First-principles data

LiGeSe2 in P21/c, (100) surface, against: water
functional: r2SCAN+rVV10
remark: about 1.4 eV more on a face of like energy
ionization potential (semilocal DFT): 5.30 eV
semilocal EA: 3.59 eV